Simulation summary

SiTe (silicon monotelluride) in Cmc2₁, orthorhombic; r2SCAN+rVV10; percent change of axes for 1 percent of volume (a) 0.05; percent change of axes for 1 percent of volume (b) 0.77; percent change of axes for 1 percent of volume (c) 0.18